First-principles data

According to PBEsol, LiBiTiSnO6 (space group R3) has an atomic volume of 11.9 Å³ per atom.

According to GFN1-xTB (tight binding), TaW3Se8 (space group Imm2) (remark: without LO-TO splitting) has a top zone-centre optical mode of 304 cm-1.